[HSE06] ZnBeS₂ in P3m1, trigonal, uniaxial strain ε = -1% along [11̄00]: theoretical band gap = 4.09 eV
[HSE06+D3(BJ)] ZrSn2S4Se2 in P3m1, at 3 GPa: theoretical band gap = 0.92 eV
[HSE06] Hg₅Mg₂S₇ in R3m, rhombohedral (remark: doubtful: two programs disagree under PBEsol): lattice constant c = 70.63 Å
[HSE06] Rh₂FeZr₃ in P4/mmm, tetragonal (remark: doubtful): formation energy = -0.66 eV/atom